Simulation summary

Hf2BN (Cmcm) by DFT-r2SCAN => density of states N(E) averaged over approximately E$_F$ ± 0.2 eV 0.265 states/eV per atom
In$_2$GaN$_3$ (No. 9), neutral O$_{\mathrm{i}}$, 36-atom supercell, elemental reference states by DFT-r2SCAN => defect formation enthalpy ΔH$_f$ 0.91 eV
NaCuCdS2 (P3m1), Ag substituting for Cd, 1 in 9 by r2SCAN+SOC => computed largest eigenvalue gap in the neighborhood of the Fermi level 0.667 eV, computed E$_{LUMO}$ − E$_{HOMO}$ 0.000 eV
cerium monoantimonide (No. 225), Bi$_{\mathrm{Sb}}$, on 1 of 16 sublattice sites by DFT-r2SCAN (remark: doubtful: it includes the strain energy of another functional's geometry) => energy of substitution 0.44 eV
Ta$_2$NbRu$_2$Cu, (110)-oriented film, with a thickness of about 8 Å by DFT-HSE06 => density of states N(E) averaged over approximately E$_F$ ± 0.2 eV 0.469 states/eV per atom
Au6Ag5Sn, (010) film, about 9 Å thick ({11-20} on the underlying hexagonal axes), with Li for the outermost Ag by HSE12 => computed E$_{gap}$ 0.00 eV
ordered Hg$_{0.75}$Zn$_{0.25}$Se$_{0.5}$Te$_{0.5}$ (No. 6), neutral V$_{\mathrm{Hg}}$ (site 2 of 3), periodic cell with 32 atoms by vdW-DF3-opt2 => computed E$_{LUMO}$ − E$_{HOMO}$ 0.000 eV
brookite (titanium(IV) oxide), (010) slab, 4.6 Å thin film by SCAN (remark: doubtful: it includes the strain energy of another functional's geometry) => E$_{surf}$ 0.98 J/m²; vs measured: TiO2 (brookite, Pbca): mean surface energy = 1 J/m² (calorimetry)
YAg$_8$Al$_4$ (No. 12), In$_{\mathrm{Al}}$, on 1 of 8 sublattice sites by DFT-r2SCAN => energy of substitution 0.50 eV
Ti2CrIr (P4/mmm), Mn substituting for Cr, 25% Mn by DFT-HSE06 => density of states N(E) averaged over approximately E$_F$ ± 0.4 eV 0.322 states/eV per atom, spin polarization near E$_F$ -71.86 %
YHf$_2$N$_3$, (11$\bar{2}$0)-oriented film, with a thickness of about 10 Å, orientation given in the ordered crystal's own axes by SG4 => computed E$_{gap}$ 0.00 eV
nickel metasilicate (No. 15) by BEEF-vdW (remark: doubtful: it includes the strain energy of another functional's geometry) => formation energy from the elements -1.94 eV per atom